DFT results

compound  space group  theory  remark  result
Cs2Mg2(SO4)3(111) surface  P213  DFT-r2SCAN  -  E_surf 0.52 J/m2
GaSI7(012) surface  Pc  DFT-r2SCAN  -  E_surf 0.06 J/m2
half-Heusler LuPtBi  -  Meep, on r2SCAN+rVV10  -  image contrast of the mask's dense lines 92.7 %; mask ΔBF between two pitches 6.5 nm
ScMn3Co8Si4  Pm-3m  DFT-r2SCAN  -  maximum local moment m_max 3.09 Bohr magnetons; saturation magnetic polarisation Js 1.04 T; Fermi-level spin polarization magnitude 100 %; ferromagnetic stabilization energy relative to the lowest competing magnetic order 80 meV per magnetic atom
NiMnO3  R3c  r2SCAN+U  -  K0 213 GPa
Sr2CaOs9Pt3Sb36(10-11) surface  P-3  DFT-r2SCAN  may be polar  E_surf 1.11 J/m2
Pd2HfS4  I41/a  r2SCAN with the gap of HSE06, with independent particles  -  thin-film extinction coefficient (k) at λ = 248 nm 1.66; film n at 248 nm 2.95
MgHf3CN3  Pm-3m  r2SCAN, from the optical spectrum  -  free-carrier plasma frequency ωp 4.88 eV
BaPdS2  Cmcm  r2SCAN+rVV10  -  K0 49 GPa
Mg3VS4  P63/mmc  r2SCAN+rVV10  -  shear elastic modulus 55 GPa; modulus of elasticity 136 GPa
SrHg4Cd  P-6  DFT-r2SCAN  -  rms Fermi velocity 7.26 10⁵ m/s; plasma frequency along the a axis 3.58 eV; Drude plasma frequency for E ∥ b 3.58 eV; c-axis plasma frequency 5.57 eV
Zn10Si9P16Te4  I-4  r2SCANh  -  static dielectric constant 11.1